When PdPtAg$_{10}$ intermetallic (C2/m) is calculated with DFT-PBEsol, the average DOS within approximately ±0.4 eV of the Fermi level is 0.274 states/eV per atom, the Hill shear modulus is 41.38 GPa, the isotropic Young's modulus in the Voigt–Reuss–Hill (VRH) scheme is 112.7 GPa, the highest zone-center phonon frequency of the computed cell is 190.7 1/cm, the energy of mixing ΔE$_{mix}$ (reference states: PdAg$_5$ and PtAg$_5$, both in space group Cmmm) is -1.999 meV atom⁻¹ and the VRH Poisson's ratio is 0.362.

When Ca$_4$Mg$_2$SSe$_5$ (C2/m) is calculated with WC (remark: doubtful: it includes the strain energy of another functional's geometry), the ΔH$_f$ is -1.8 eV/atom.

When TaPt2 (Immm) is calculated with optB88-vdW, the average DOS within approximately ±0.2 eV of the Fermi level is 0.560 states/eV per atom and the Fermi velocity averaged over the Fermi surface is 5.762 10⁵ m/s.

We ran DFT-PBEsol on Zr2CdC (P63/mmc) (remark: without LO-TO splitting) and found that its highest phonon wavenumber at q = 0 (without LO–TO splitting) is 581 1/cm.

When the strontium cobalt gold oxide Sr$_2$CoAuO (P4/mmm) is calculated with DFT-PBEsol, the lowest zone-centre optic mode frequency (negative when imaginary) is 46.39 1/cm.

We ran DFT (r2SCAN) on the strontium bismuth zirconium oxide SrBi$_2$ZrO$_6$ (R3) (at p = 2 GPa) and found that its V/N is 15 Å^3/atom.

When Rb$_2$AsF$_5$ (I4mm) is calculated with GW (G0W0 from LDA), the calculated band gap E$_g$ is 8.2 eV.

When the niobium nickel silicide NbNiSi (P6$_3$mc) is calculated with hybrid DFT (HSE06), the ΔH$_f$ is -0.6 eV/atom.